SevenNet-0 (machine-learned potential) run on orthorhombic PtNiSi2 (Pmn21, orthorhombic) finished: mean atomic volume = 14 A^3/atom